{"formula": "Cu70Si12Zr18 metallic glass", "xc": "r2SCAN", "remark": "a learned potential made the glass", "Kubo-Greenwood resistivity at room temperature [uOhm cm]": 162}